compound  symmetry  system  theory  result
monoclinic InAlGaB<sub>5</sub>N<sub>8</sub>  Pm  under biaxial strain of -2.25% in the (001) plane, other dimensions fixed  PBEsol  average nearest-neighbour interatomic distance 1.604 Å; min. N–1NN distance 1.440 Å; distance from nitrogen to the furthest atom in its first coordination sphere 1.869 Å
orthorhombic ordered Si<sub>0.5</sub>Ge<sub>0.25</sub>Sn<sub>0.25</sub>  Pmm2  +4.5% [100]/[001] shear strain  PBEsol  average nearest-neighbour interatomic distance 2.436 Å; min. Ge–1NN distance 2.431 Å; distance from germanium to the furthest atom in its first coordination sphere 2.619 Å
GaBCO  -  2D sheet  PBEsol  average nearest-neighbour interatomic distance 1.753 Å; distance between the outermost atomic planes 2.961 Å; length of lattice vector a 2.858 Å; average Ga-site bond length (4 nearest neighbors) 1.895 Å
NaLiNb2O6  R3  +1.6% biaxial strain in the (0001) plane, other dimensions held  PBE  average nearest-neighbour interatomic distance 1.988 Å; min. Li–1NN distance 2.293 Å; distance from lithium to the furthest atom in its first coordination sphere 2.348 Å